Compound  Space group  Functional  Formation energy from the elements [eV/atom]
Ag12Mo4O17  P2/m  r2SCAN+U  -1.04
Sr5Tl3H  I4/mcm  DFT-r2SCAN  -0.46
CuPt-ordered InGaP2  R3m  r2SCANh  -0.43
Sr3MgAu5  Pmmn  DFT-r2SCAN  -0.76
In8W7Se15S7  P3  DFT-r2SCAN  -0.70
Bi12PdTa3O27F  P1  DFT-HSE06  -1.53
wolframite-type ScNbO4  P2/c  DFT-r2SCAN  -3.36
Ni3Pd2Ag  P-1  DFT-r2SCAN  0.04
BeAl2SiAs4  I-4  DFT-HSE06  -0.44
CuMg15Ni16O32  I4/mmm  r2SCAN+U  -2.08
Ag14Sb12O37  R-3  DFT-r2SCAN  -1.07
Ta4Bi2P3  P63/mmc  r2SCAN+D4  -0.59